Calculated properties

crystal; symmetry; case; functional; remark; result; experiment
tetragonal ScMnSi(100) slab; P4/nmm; 5.6 Å slab; r2SCAN; -; magnetic moment per atom 0.7 Bohr magnetons per atom; -
Ti2GaGe3; Amm2; (110) surface, 7.7 Å film; LDA; -; electronic density of states near the Fermi level (within about 0.2 eV) 0.572 states/eV per atom; -
CsRbMgI4; I4mm; -; r2SCAN; -; "VRH shear modulus G 5.42 GPa; Young's modulus (Voigt–Reuss–Hill average) 14.31 GPa; ΔH_mix relative to Cs2MgI4 (I4/mmm) and Rb2MgI4 (I4/mmm) 1.428 meV/atom; v_L (polycrystal) 2.287 km s⁻¹"; -
Cu3VSTe3; R3m; -; PBEsol; -; bulk elastic modulus 41 GPa; -
orthorhombic ordered InTe0.25S0.75; Fmm2; -; HISS; -; electron effective mass 0.34 mₑ; -
C11b Cr2Al; I4/mmm; substitutional silver impurity at the chromium site, 1 out of 18; PBEsol; -; electronic density of states near the Fermi level (within about 0.4 eV) 0.732 states/eV per atom; -
hexagonal Sc3O; P6_322; -; HSE06; -; electronic density of states near the Fermi level (within about 0.2 eV) 0.728 states/eV per atom; -
tetragonal Cu2CdGeTe4; I-42m; substitutional silver impurity at the copper site, 1 out of 8; HSE06; -; calculated energy separation between the highest filled and lowest empty states 0.664 eV; -
Mn2Ge; -; thin (10-10)-oriented layer, ≈14 Å thick, Mn → Fe substitution at the outermost Mn sites; r2SCAN; doubtful; work function φ 4.5 eV; -
tetragonal ZnAlGaSiAs4; I-4; -; LDA; -; average volume per atom 22 Å³ per atom; -
KLiCu2Br4; I222; (001) surface, 8.3 Å film; GW (G0W0@r2SCAN); -; calculated minimum direct energy gap 5.045 eV; -
C15 ScAl2; -; substitutional cadmium impurity at the aluminum site, 1 out of 16; r2SCAN; -; "length of lattice vector a 7.586 Å; ⟨d⟩ from the doped site to its 6 NNs 2.710 Å; relative change in mean atomic volume 1.217 %"; -
rhombohedral ordered Cd0.5Hg0.5S0.25Te0.75(11-20) slab; R3m; 4.5 Å slab; r2SCAN; -; "mean nearest-neighbor separation 2.656 Å; separation of the film's two opposite outermost atomic planes 2.984 Å; shortest nearest-neighbor distance 2.472 Å"; -
Au12Ge; Im-3; Cu substituting for Au, 1 in 24; WC; doubtful: it includes the strain energy of another functional's geometry; substitution energy E_sub 0.1 eV; -
orthorhombic Ba5Au2Ga; Fmmm; substitutional lithium impurity at the gold site, 1 out of 8; r2SCAN; doubtful: it includes the strain energy of another functional's geometry; substitution energy E_sub 1.9 eV; -
hexagonal Pd3Cu; P6_3/mmc; -; PET-MAD-S 1.6 (machine-learned potential); -; heat of formation -0.1 eV per atom; -
monoclinic ordered Cd0.5Zn0.5S0.75Te0.25; Pm; -; HSE12; -; "calculated max. energy gap near E_F 1.934 eV; calculated energy separation between the highest filled and lowest empty states 1.934 eV"; -
tetragonal LaRhNiSnSb(100) slab; P4/nmm; 4.4 Å slab; SevenNet-l3i5 (machine-learned potential); -; surface formation energy 0.8 J/m²; -
RbO4I; I41/a; (001) surface, 6.5 Å film; SCAN; doubtful: it includes the strain energy of another functional's geometry; surface formation energy 0.2 J/m²; -
cubic K2NaIrH6; Fm-3m; -; r2SCAN; -; heat of formation -0.5 eV per atom; -
rhombohedral SrNiCu2(11-20) slab; R-3m; 8.2 Å slab; r2SCAN; -; work function φ 3.4 eV; -
L21 CrCo2Ga; -; substitutional germanium impurity at the gallium site, 1 out of 8; LDA; -; "electronic density of states near the Fermi level (within about 0.4 eV) 1.054 states/eV per atom; DOS spin polarization near E_F 72.36 %; net spin magnetisation per cell 25.11 μ_B; maximum local spin moment 1.575 μ_B"; -
Sr3ZrFe2O9; P-3m1; neutral Sr vacancy (site 1 of 2), 45-atom cell, from the pure elements; WC; doubtful: it includes the strain energy of another functional's geometry; E_form 8.2 eV; -
tetragonal Mg3HfNi4(110) slab; P4/mmm; 10.9 Å slab; HISS; -; work function φ 4.0 eV; -
Pt3TeSe5; -; 2D form; r2SCAN+SOC; doubtful; ionization energy 5.7 eV; -
tetragonal V5W4Cr(101) slab; P4/mmm; 11.8 Å slab; optPBE-vdW; -; electronic density of states near the Fermi level (within about 0.2 eV) 0.929 states/eV per atom; -
rhombohedral RbCl; R3m; substitutional strontium impurity at the rubidium site (site 1 of 2), 1 out of 14; BEEF-vdW; -; "calculated max. energy gap near E_F 4.803 eV; calculated energy separation between the highest filled and lowest empty states 0.000 eV"; undoped RbCl (rock salt, Fm-3m): band gap = 8.5 eV (mostly low-temperature values)
triclinic Ca3Ga3Si; P-1; neutral calcium vacancy (8-fold site), 28-atom supercell, referenced to the pure elements; HSE06; doubtful: it includes the strain energy of another functional's geometry; E_form 2.1 eV; -
α-Na2UO4; -; -; MS0; doubtful: it includes the strain energy of another functional's geometry; heat of formation -2.7 eV per atom; formation enthalpy = -1897.3 kJ/mol (α, 298.15 K, solution calorimetry)
Hf2ZrTaSe8; Pm; -; vdW-DF-cx; -; electronic density of states near the Fermi level (within about 0.4 eV) 0.309 states/eV per atom; -
Bi3InSb2Te9; -; sheet; PBEsol; doubtful; electron affinity 4.5 eV; -
Mn2PdNi9; P4/mmm; -; SevenNet-l3i5 (machine-learned potential); -; heat of formation -0.1 eV per atom; -